formula & symmetry & system & theory & remark & result \\
\hline
Ba3Hf2O7 & I4/mmm & - & r²SCAN & - & strongest Raman line 202 cm-1; strongest Raman line percent of area 24; strongest Raman line efficiency 25 ×10⁻⁹ per cm per sr; total Raman efficiency 100 ×10⁻⁹ per cm per sr; mean electronic permittivity 4.16 \\
CuFeO(PO4) & Pnma & at 300 K & r2SCAN+U & - & frequency below which heat is carried in 100 nm grains (50%) 86 cm-1; frequency below which heat is carried in 100 nm grains (90%) 226 cm-1 \\
SnMgTm & I4/mmm & mobile electrons & r2SCAN with spin–orbit coupling & The undoped crystal's own electrons and holes change the coefficient by 10 μV/K or more up to 10²¹ per cm³ at 300 K, up to 10²¹ at 600 K and up to 10²¹ at 900 K, and the second set's often at heavier doping and lower temperature too. Those values, of which some even have their sign reversed, hang on the overlap, and on giving electrons and holes the same relaxation time. r2SCAN can close a real gap. In the DFT code and without spin-orbit coupling, HSE06 gives these bands no gap & Seebeck coefficient at 900 K (doping 1e+18 per cm³) 3 μV/K; Seebeck coefficient at 900 K (doping 1e+19 per cm³) 3 μV/K; Seebeck coefficient at 900 K (doping 1e+20 per cm³) 3 μV/K; Seebeck coefficient at 900 K (doping 1e+21 per cm³) -2 μV/K \\
Ca$_{2}$GeB$_{2}$O$_{7}$ & P$\bar{4}$2$_{1}$m & - & r²SCAN & - & powder d 0.03 pm/V; largest d with pump and harmonic polarised alike 0.04 pm/V; Miller ratio 0.003 pm/V \\
CuBiP$_{2}$Se$_{6}$ & R$\bar{3}$ & - & r2SCAN+rVV10 & - & mean on site force constant (Bi) 94 N/m; mean on site force constant (Cu) 69 N/m; mean on site force constant (P) 271 N/m; mean on site force constant (Se) 118 N/m \\
IrTe$_{6}$I$_{3}$ & R$\bar{3}$c & absolute temperature 300 K & r2SCAN+rVV10 & - & frequency below which heat is carried in 100 nm grains (50%) 40 cm-1; frequency below which heat is carried in 100 nm grains (90%) 105 cm-1 \\
Al$_{2}$La$_{6}$GeS$_{14}$ & P3 & - & r²SCAN & signs depend on the cell's orientation & second-harmonic coefficient (d33) -2.87 pm/V; second-harmonic coefficient (d31) 2.68 pm/V; second-harmonic coefficient (d11) 1.83 pm/V; second-harmonic coefficient (d22) 1.48 pm/V \\
Ti$_{2}$MgCaO$_{6}$ & R3 & - & r²SCAN & signs depend on the cell's orientation & ions' part of the Pockels coefficient (r33) 0.49 pm/V; ions' part of the Pockels coefficient (r11) 0.57 pm/V; ions' part of the Pockels coefficient (r13) -0.67 pm/V; ions' part of the Pockels coefficient (r51) 0.61 pm/V; ions' part of the Pockels coefficient (r41) 0.43 pm/V; ions' part of the Pockels coefficient (r22) 0.11 pm/V \\
weberite-type TaHo$_{3}$O$_{7}$ & - & - & r²SCAN & - & largest Pockels coefficient 0.72 pm/V; largest n3r 6.14 pm/V; largest n3r over the permittivity along the field 0.28 pm/V \\
scandium(III) selenide & P2$_{1}$/m & - & r2SCAN+rVV10 & - & rms displacement along one axis at 0 K (Sc) 0.048 Å; rms displacement along one axis at 0 K (Se) 0.042 Å \\
Ba3(PO4)2 & R-3m & holes & r2SCAN with spin–orbit coupling & - & Seebeck coefficient at 600 K (doping 1e+18 per cm³) 792 μV/K; Seebeck coefficient at 600 K (doping 1e+19 per cm³) 594 μV/K; Seebeck coefficient at 600 K (doping 1e+20 per cm³) 396 μV/K; Seebeck coefficient at 600 K (doping 1e+21 per cm³) 207 μV/K \\
wurtzite-stannite copper cadmium germanium sulfide & Pmn2$_{1}$ & - & r²SCAN & - & band gap's slope at 300 K (by vibrations at a fixed lattice) -0.16 meV/K; band gap's zero point shift (by vibrations at a fixed lattice) -57 meV; band gap's shift at 300 K (by vibrations at a fixed lattice) -82 meV \\